[optB86b-vdW] HfMo2O8 [C2/m]: formation energy from the elements = -2.49 eV atom⁻¹
[r²SCAN0] cubic Ba16AsO15 [Im-3m]: formation energy from the elements = -2.57 eV atom⁻¹
[r2SCAN] tetragonal TbCuOS [P4/nmm]: formation energy from the elements = -2.27 eV atom⁻¹
[r²SCAN+rVV10] hexagonal calcium chloride hydroxide (Ca(OH)Cl) [P6_3mc]: formation energy from the elements = -2.40 eV atom⁻¹